Ru5GeSi4 [P4/mmm] | HSE06 | DOS within ~0.2 eV of EF: 0.076 states/eV per atom
(112̄0) InSSeZr surface [#160], 3.6 Å film | optB86b-vdW | DOS within ~0.2 eV of EF: 0.523 states/eV per atom
(010) AlAu₆Y surface [#12], 6.5 Å film | r2SCAN | DOS within ~0.2 eV of EF: 0.323 states/eV per atom
Ga₂HfTi₂ [#127] | PBEsol | DOS within ~0.2 eV of EF: 0.975 states/eV per atom
(101) CuY₃Zn₂ surface [#123], 13.2 Å film | HSE06 | DOS within ~0.2 eV of EF: 0.628 states/eV per atom
(001) MoSiTi surface [#62], 4.0 Å film | r2SCAN+D3(BJ)-ATM | DOS within ~0.2 eV of EF: 0.817 states/eV per atom
IrRuScZr [#216] | OFR2 | DOS within ~0.2 eV of EF: 0.266 states/eV per atom
Hf6VAs2 [P-62m], (10-10) surface, 6.4 Å film | PBEsol | DOS within ~0.2 eV of EF: 1.546 states/eV per atom